{"compound": "perovskite SrTiO3 with 4 Ca for Sr in 8 formula units", "system": "one quasi-random cell, (110) film clamped to the lattice of SrRuO3, space group Pm", "method": "LDA", "remark": "not checked against measurements; the perovskite cell's tilts and polarity may come from its cation order; functionals give different space groups; for one orientation of the dopants", "energy of the strained cell relative to the stress-free cell [meV per formula unit]": 19.5}
{"compound": "Ge (germanium)", "system": "H interstitial, in its lowest form at each charge", "method": "r2SCAN", "lowest principal value of the defect elastic dipole, q = +1, Fermi energy at the valence-band maximum (expansion positive) [eV]": 4.3, "intermediate principal value of the elastic dipole tensor (positive = expansive) for charge state +1, Fermi level at the VBM [eV]": 4.3, "largest eigenvalue of the defect force-dipole tensor at charge +1, with the Fermi level at the valence band edge (positive when the defect expands the lattice) [eV]": 8.5}
{"compound": "w-Al0.67Sc0.33N(0001) capacitor (Rh(111) electrodes, shorted, V = 0)", "system": "8 cation planes thick, ordered alloy with zigzag chains of the rarer cation, fcc Rh strained to fit the film, abrupt single-domain model, planes counted from the interface that the polarization points away from", "method": "r2SCAN+rVV10", "remark": "not checked against measurements", "out-of-plane polar displacement of cations relative to anions in cation layer 1 [Å]": 0.47, "out-of-plane polar displacement of cations relative to anions in cation layer 2 [Å]": 0.50, "out-of-plane polar displacement of cations relative to anions in cation layer 3 [Å]": 0.51, "out-of-plane polar displacement of cations relative to anions in cation layer 4 [Å]": 0.51, "out-of-plane polar displacement of cations relative to anions in cation layer 5 [Å]": 0.51, "out-of-plane polar displacement of cations relative to anions in cation layer 6 [Å]": 0.50}
{"compound": "heavily yttrium-doped ZnO (P63mc, 6.25% of the zinc replaced, 2.6×10²¹ dopant atoms/cm³)", "system": "periodic array of neutral dopants, at the undoped r2SCAN lattice, no spin-orbit coupling", "method": "TASK on r2SCAN geometries", "remark": "not checked against measurements", "band velocity at E_F normalised to the undoped value after correction for band folding by the dopant array": 1.01, "unfolded spectral weight at the Fermi wave vector k_F [%]": 93, "fraction of the band's weight on yttrium at the Fermi surface [%]": 3.1, "contribution of the replaced host atom to the band at the Fermi surface before doping [%]": 2.7}
{"compound": "bulk Cu", "space_group": "Fm-3m", "system": "etch reaction Cu(s) + HCl(g) + 2 PMe3(g) → CuCl(PMe3)2(g) + 0.5 H2(g)", "method": "r2SCAN+rVV10", "ΔE_rxn per atom removed (overall reaction) [eV]": -1.14}
{"compound": "solid Zn(C8H14NO2)2 (C8H14NO2 has SMILES CCCN=C(C)C=C([O-])OC)", "system": "molecular crystal, space group P-1, 2 formula units per primitive cell", "method": "rev-vdW-DF2", "remark": "this method missed its lab check on differences between like compounds; melting and decomposition are ignored; this method overstates metal-organics' vapor pressures, on average over tenfold; this functional's sublimation energies depend on the pseudopotentials", "log10(p_vap/Pa) at 25 °C": -5.9, "log10(p_vap/Pa) at 125 °C": 0.4, "log10(p_vap/Pa) at 175 °C": 2.4, "log10(p_vap/Pa) at 225 °C": 4.1, "T_sub at a vapor pressure of 1 Torr [K]": 440}
{"compound": "corundum (alumina)", "system": "H interstitial neighboring an O self-interstitial, charge 0, spin 1/2, about C1 symmetry, nucleus: O with 2 Al at 1.80 to 1.89 Å and 1 O at 1.86 Å, part of the defect and with the most spin", "method": "r2SCAN on HSE06 geometries", "remark": "this charge is never the stable one", "¹⁷O nuclear quadrupole coupling e²Qq/h [MHz]": -7.75, "atomic spin population (Voronoi partitioning) [electrons]": 0.576}
{"compound": "monoclinic zirconia", "system": "Sn incorporated on the Zr sublattice, in its lowest form at each charge", "method": "HSEsol", "remark": "the supercell may bias an open shell's anisotropy; not checked against measurements", "lowest principal value of the defect elastic dipole, q = +1, Fermi energy at the valence-band maximum (expansion positive) [eV]": -2.3, "intermediate principal value of the elastic dipole tensor (positive = expansive) for charge state +1, Fermi level at the VBM [eV]": 0.6, "largest eigenvalue of the defect force-dipole tensor at charge +1, with the Fermi level at the valence band edge (positive when the defect expands the lattice) [eV]": 2.3}
{"compound": "borosilicate glass with an atomic ratio B:Si = 4:15 (modeled as Si30B8O72)", "system": "one Ar atom, at one cell's lowest site, centred 3.57 Å from the nearest atom of the undisturbed glass, closest contact Ar to O 3.58 Å, at rest", "method": "r2SCAN+rVV10", "remark": "the glass is a bond-switching model", "net atomic charge on Ar (Bader) [e]": 0.00, "largest single-atom displacement of the glass network [Å]": 0.01, "strain energy of the glass network [eV]": 0.00}
{"compound": "(0001)-oriented β-Si3N4 with surface concentrations of 6.0 × 10¹⁴ NH2/cm² and 6.0 × 10¹⁴ NH/cm²", "system": "surface N atom (bonded to 2 H and 2 Si; donating 2 H bonds to N; 1.4 Å below the adsorbate-free surface's top heavy atom) beside intact adsorbed TiI4, coverage 0.67 per nm²", "method": "r2SCAN on r2SCAN+rVV10 geometries", "remark": "a bond of the surface opens", "ground-state Bader charge of N [e]": -1.82, "Bader atomic charge q(N) in the core-hole final state, hole charge counted [e]": -1.56}
{"compound": "Co guest atoms at the symmetric (10-11)[1-210] tilt boundary of hcp Ru", "system": "substituting for Ru, 1.52 solute atoms per nm²", "method": "LDA + Landauer transport", "remark": "the same calculation in r2SCAN missed its lab check on pure metals' clean boundaries; the functionals differ widely on the added resistance; what a magnetic solute adds depends strongly on the functional; the functionals differ on the solute's moment; may not be converged; its magnetic state is unsure", "RA of the spin-up channel alone [fΩ m²]": 0.604, "spin-down channel area-specific resistance [fΩ m²]": 0.604}
{"compound": "ligand exchange [Al(H2O)6]³⁺ + F⁻ → [AlF(H2O)5]²⁺ + H2O in water", "method": "DLPNO-CCSD(T)/CBS//B3LYP-D4 plus ωB97M-V/SMD solvation with no outer waters", "remark": "the same calculation in ωB97M-V/SMD missed its lab check; the method's mean absolute error on like measurements is 9.5 log units", "log10 of the complex formation constant at 25 °C": 27.6}
{"compound": "the aqueous cleavage of the Si-N bond of Si(NH2)2F-N(SiH3)2 (a cluster model of silicon nitride) by H3PO4", "system": "3 further explicit waters, etchant at 1 mol/L, associative path", "method": "ωB97M-V/SMD//B3LYP-D4", "remark": "this method missed its lab check; in ωB97M-V/SMD it lies below a neighboring minimum, so is no barrier from that side", "Gibbs free energy of the fourth transition state (H transfer) relative to the separated reactants at 25 °C [kJ mol⁻¹]": -68.3}
{"compound": "gas-phase dissociation BH2(OiPr) → BH2 + OiPr", "method": "ωB97M-V//ωB97X-D3(BJ)", "remark": "not checked against measurements", "0 K bond dissociation energy [eV]": 6.09}
{"compound": "p(2×1)-O/Mo(110) (0.5 ML, threefold hollow)", "system": "C atom (bonded to 2 H and C, and to 3 Mo of the surface) of intact adsorbed C2H4, coverage 0.89 per nm²", "method": "r2SCAN ΔSCF on r2SCAN+rVV10 geometries", "remark": "a bond of the surface opens", "Fermi-referenced C 1s XPS binding energy calibrated to a single measured peak [eV]": 283.97}
{"compound": "zinc-blende AlAs", "space_group": "F-43m", "system": "Sn on Al's site, charge +1", "method": "PBEsol", "direction-independent on-site spring constant k of tin [eV/Å²]": 10.6}
{"compound": "beta-gallium oxide", "space_group": "C2/m", "system": "As incorporated on the O sublattice, on the O site with 3 Ga neighbours at a mean 1.87 Å, net spin 0 μB at charge +1 and 1 μB at charge 0, in a metastable form at charge 0", "method": "DD-r2SCAN + one-dimensional multiphonon theory with HSE06 coupling", "remark": "one charge is never the lowest (negative U); from an extrapolated curve; other routes probably dominate; such values missed their lab check badly, and real capture can be far faster", "direct multiphonon electron capture cross-section at 300 K, charge state +1 [cm²]": 2.1e-16}
{"compound": "gaseous TaH3", "system": "name: tantalum trihydride", "method": "CCSD(T)//ωB97X-D3(BJ)", "remark": "not checked against measurements", "ionisation energy (vertical) [eV]": 7.90, "adiabatic ionization potential [eV]": 7.76, "VEA [eV]": 0.71, "adiabatic electron affinity [eV]": 0.87, "negative-ion vertical detachment energy [eV]": 1.04}
{"compound": "the (311) twin boundary in MnP-type NiSi", "method": "RPBE", "remark": "not checked against measurements", "γ_GB [J/m²]": 0.924}
{"compound": "SnO2 (P42/mnm) at a substitutional Sb doping level of 8.6×10²⁰/cm³ (3.12% of Sn positions)", "system": "periodic array of neutral dopants, at the undoped r2SCAN lattice, no spin-orbit coupling", "method": "r2SCAN", "remark": "the same calculation in HSE06 missed its lab check", "Fermi level position above the VBM [eV]": 2.781, "doping-induced increase in optical bandgap [eV]": 1.158, "optical m* for n-type carriers [m_0]": 0.378, "unscreened plasma frequency [eV]": 1.77}
{"compound": "glassy Si2N2O", "system": "reaction Si-O + HF → Si-F + H-O of one molecule with one Si-O bond, at one 1.63 Å bond picked for a low transition state, with the attacked Si bonded to 3 O and 1 N, and the leaving O to 2 Si at an angle of 120° to the bond, at the transition state", "method": "r2SCAN+rVV10", "remark": "a learned potential made the glass; the attacked bond doesn't fully break", "ν_imag (rest of the glass frozen) [cm-1]": 437, "Si(attacked)–O(leaving) distance [Å]": 1.73, "distance between the attacked Si and the F of the molecule [Å]": 2.07, "separation of the migrating hydrogen from the molecule-derived fluorine [Å]": 1.08, "d(O_leaving–H_transferred) [Å]": 1.30}
{"compound": "gas-phase ion-pair formation e⁻ + Ge(vinyl) → Ge⁺ + C2H3⁻ + e⁻", "method": "CCSD(T)//ωB97X-D3(BJ)", "remark": "not checked against measurements", "thermochemical threshold E_th(0 K) [eV]": 10.12}
{"compound": "TaSi2 (tantalum disilicide)", "space_group": "P6_222", "system": "diffusion of interstitial Mn", "method": "optB86b-vdW on r2SCAN geometries", "m_Mn at the TS [μ_B]": 0.0}
{"compound": "amorphous HfO2 bearing 6.7 OH groups per square nanometer", "system": "C atom (bonded to 2 H and 2 C; one of 2 alike) of intact adsorbed BuNH2, coverage 0.84 per nm²", "method": "HSE06 ΔSCF on r2SCAN+rVV10 geometries", "remark": "its lab check passed, but had no case like this; one small patch, and a learned potential made the glass", "C 1s XPS binding energy referred to the vacuum level of the surface before adsorption and calibrated to a single measured peak [eV]": 289.68}
{"compound": "the gas-phase reaction Sc2(N(CH3)2)6 → 2 Sc(N(CH3)2)3", "method": "ωB97M(2)//PBE0-D3(BJ)", "remark": "not checked against measurements", "ΔH_diss at 298 K [kJ mol⁻¹]": 262.3}
{"compound": "Nb2N (diniobium nitride)", "space_group": "P-31m", "system": "solute Si atoms, rich limits set by the pure elements or spontaneous vacancies, ignoring other compounds", "method": "optB86b-vdW on r2SCAN geometries", "remark": "the same calculation in r2SCAN missed its lab check", "equilibrium activation energy Q for diffusion via Nb vacancies in the Nb-rich limit, measured from its lowest-energy site [eV]": 6.36, "equilibrium E_a for Nb-vacancy-assisted diffusion from the ground-state site, N-rich [eV]": 3.78}
{"compound": "gas-phase reaction SnH3(vinyl) → SnH4 + C2H2", "method": "transition-state theory on PBE0-D3(BJ)", "remark": "not checked against measurements", "decadic logarithm of k∞ in s⁻¹ at a temperature of 200 °C": -24.1, "decadic logarithm of k∞ in s⁻¹ at a temperature of 300 °C": -17.5, "decadic logarithm of k∞ in s⁻¹ at a temperature of 400 °C": -12.7}
{"compound": "gas-phase ion-pair formation e⁻ + TiCpBr → TiCp⁺ + Br⁻ + e⁻", "method": "ωB97M-V//ωB97X-D3(BJ)", "remark": "not checked against measurements", "thermochemical threshold E_th(0 K) [eV]": 7.03}
{"compound": "three-coordinated Si dangling-bond site (all three neighbours O) near the interface of SiO2 on a Si(001) substrate, interface model 3", "system": "3.6 Å into the amorphous SiO2 from interface 2, total charge 0, reaction: Si-H + HF → Si-F + H2", "method": "HISS + transition-state theory with a kT/h prefactor", "remark": "one path at one site in one model; more than one step, with one saddle converged; not checked against measurements", "log10 k_f (k_f in s⁻¹, ZPE-corrected) at 125 °C": -9.0, "log10 k_f (k_f in s⁻¹, ZPE-corrected) at 400 °C": 0.2, "base-10 logarithm of the reverse rate constant (s⁻¹) including zero-point energy at 125 °C": -22.7, "base-10 logarithm of the reverse rate constant (s⁻¹) including zero-point energy at 400 °C": -7.9}
{"compound": "gas-phase reaction Ru(hfac)2(CO)2 → Ru(hfac)2(CO) + CO", "system": "hfac: hexafluoroacetylacetonate", "method": "PBE0-D3(BJ)", "remark": "the same calculation in ωB97M-V missed its lab check", "molar enthalpy of reaction at 298 K [kJ mol⁻¹]": 178.7, "molar reaction entropy at 298 K, 1 bar [J/(mol K)]": 154}
{"compound": "interstitial O near the a-HfO2/a-InGaZnO4 interface", "system": "3.9 Å into the amorphous HfO2 from interface 1, bonded to 3 Hf + 1 O at charge +2, bonded to 3 Hf at charge -2", "method": "HSE06", "remark": "one site in one model; includes a wider rearrangement of the stack; the defect moves or rebonds away from this site; not converged with the cell's size; its depth differs with its charge; this method missed its lab check", "effective correlation energy U_eff at charge state -1 [eV]": -1.76}
{"compound": "bare Pt(111) slab", "system": "reaction [C6H15O3Si]* + MoO2Cl2 → Cl* + [C6H15O3Si]MoO2Cl* at a full inhibitor layer of trimethoxy(propyl)silane (bound by Si(nPr)(OMe)3 → SiC6H15O3* + ½ H2; 1.8 per nm²), 1.67 nm² cell", "method": "optB88-vdW//r2SCAN+rVV10", "remark": "not checked against measurements", "reaction energy with the products still adsorbed, referenced to the separated reactants [eV]": -0.72}